Simulation summary

formula & space group & system & method & remark & result \\
\hline
WNi4 & I4/m & - & DFT (PBEsol) & - & D(E) averaged from about 0.4 eV below to about 0.4 eV above EF 1.010 states/eV per atom \\
Ca4SnP & P4/mmm & Bi substituting for Sn, 1 in 4 & HISS & - & D(E) averaged from about 0.4 eV below to about 0.4 eV above EF 0.328 states/eV per atom \\
La3YIn4 & P4/mmm & - & DFT (LDA) & - & D(E) averaged from about 0.4 eV below to about 0.4 eV above EF 0.700 states/eV per atom \\
Ta2GaC MAX phase & P63/mmc & tantalum-site cobalt, substitution level 1/16 & v2-sregTM & - & D(E) averaged from about 0.4 eV below to about 0.4 eV above EF 0.393 states/eV per atom \\
Hf12ZrAl3 & P4/mmm & neutral zirconium-on-aluminum antisite (site 2 of 2), simulation box of 32 atoms & DFT (PBEsol) & - & D(E) averaged from about 0.4 eV below to about 0.4 eV above EF 1.051 states/eV per atom \\
Ca3CrN3 & Cmcm & - & TASK & - & D(E) averaged from about 0.4 eV below to about 0.4 eV above EF 0.139 states/eV per atom; spin polarization near the Fermi level 84.11 % \\
ordered Y2HfAs2.5P0.5 & Cm & - & DFT (r2SCAN) & - & D(E) averaged from about 0.4 eV below to about 0.4 eV above EF 0.265 states/eV per atom \\
ordered Ge1.5Si1.5C & Pm & - & SCAN & - & D(E) averaged from about 0.4 eV below to about 0.4 eV above EF 0.140 states/eV per atom \\
Ta2AlC & R3m & neutral hydrogen in an interstitial position, simulation box of 28 atoms & r²SCAN+SOC & - & D(E) averaged from about 0.4 eV below to about 0.4 eV above EF 0.297 states/eV per atom \\
Ca2MgCu4Ga3 & C222 & copper-site gold (site 2 of 3), substitution level 1/12 & hybrid DFT (HSE06) & - & D(E) averaged from about 0.4 eV below to about 0.4 eV above EF 0.379 states/eV per atom \\
Zr3Ir4 & R-3 & - & LAK & - & D(E) averaged from about 0.4 eV below to about 0.4 eV above EF 0.554 states/eV per atom \\
MgScSe2 & P-3m1 & selenium-site sulfur (next to 3 Mg and 3 Sc), substitution level 1/18 & hybrid DFT (HSE06) & - & D(E) averaged from about 0.4 eV below to about 0.4 eV above EF 0.275 states/eV per atom \\
Nb2WMo2S10 & Cm & - & vdW-DF2 & - & D(E) averaged from about 0.4 eV below to about 0.4 eV above EF 0.408 states/eV per atom \\
MgAgAs-type ErPdSb & - & palladium-site iridium, substitution level 1/8 & DFT (r2SCAN) & doubtful & D(E) averaged from about 0.4 eV below to about 0.4 eV above EF 1.295 states/eV per atom \\
AuSn2Sb & R-3m & neutral Sb-on-Au antisite, 28-atom cell & hybrid DFT (HSE06) & - & D(E) averaged from about 0.4 eV below to about 0.4 eV above EF 0.385 states/eV per atom \\
AgZnBi & C2/m & Cu substituting for Zn, 1 in 8 & r²SCAN+SOC & - & D(E) averaged from about 0.4 eV below to about 0.4 eV above EF 0.269 states/eV per atom \\
Hf5In3 & Cmmm & - & r²SCAN+SOC & - & D(E) averaged from about 0.4 eV below to about 0.4 eV above EF 0.758 states/eV per atom \\
Ti2Zn5Sn & Pbam & zinc-site cadmium (site 3 of 3), substitution level 1/20 & GAM & - & D(E) averaged from about 0.4 eV below to about 0.4 eV above EF 0.445 states/eV per atom \\
Hf3AlN2 & P63/mmc & - & rMS-RPBEl & - & D(E) averaged from about 0.4 eV below to about 0.4 eV above EF 0.355 states/eV per atom \\
MnPd5As & P4/mmm & - & DFT (PBEsol) & - & D(E) averaged from about 0.4 eV below to about 0.4 eV above EF 0.341 states/eV per atom; spin polarization near the Fermi level 36.99 %; largest single-site spin moment (m_max) 4.019 μ_B \\
Ta2Ru & Cmcm & neutral tantalum-site vacancy (next to 4 Ru and 10 Ta), simulation box of 36 atoms & r²SCAN+SOC & - & D(E) averaged from about 0.4 eV below to about 0.4 eV above EF 0.692 states/eV per atom \\
LaCu2Ga3 & P6/mmm & neutral Cu-on-Ga antisite, 36-atom cell & hybrid DFT (HSE06) & - & D(E) averaged from about 0.4 eV below to about 0.4 eV above EF 0.252 states/eV per atom \\
Ta4CoP & P4/mcc & phosphorus-site arsenic, substitution level 1/4 & hybrid DFT (HSE06) & - & D(E) averaged from about 0.4 eV below to about 0.4 eV above EF 0.416 states/eV per atom \\
CaMgAgAu4 & I-4m2 & - & r²SCAN+D3(BJ)-ATM+SOC & - & D(E) averaged from about 0.4 eV below to about 0.4 eV above EF 0.305 states/eV per atom; formation energy referenced to the I-4m2 phases of CaMgAg5 and CaMgAu5 -47.26 meV atom⁻¹ \\